DFT results

Fe6 In1 Sb1 (P4/mmm), +3.6% biaxial strain in the (001) plane / PET-OMat-S (machine-learned potential) / volume: 14.0 Å³ per atom
C6 I6 (P21/c), -0.75% biaxial strain in the (001) plane / LDA / mean electron effective mass: 0.71 electron masses
Ag1 Cu1 Si1 Te4 Zn1 (I-4) / CAM-B3LYP / calculated band gap: 3.36 eV
SrCuZnGe2 (I-4m2) / vdW-DF-C09 / formation energy: -0.44 eV per atom